trigonal Pb<sub>3</sub>HfTi<sub>2</sub>O<sub>9</sub> (P-3m1, trigonal) by optB86b-vdW → hole effective mass (harmonic mean over directions) 0.515 m0
hexagonal ordered W<sub>0.75</sub>Mo<sub>0.25</sub>S<sub>2</sub> (P-6m2, hexagonal) by PBE+D3(BJ) → hole effective mass (harmonic mean over directions) 0.663 m0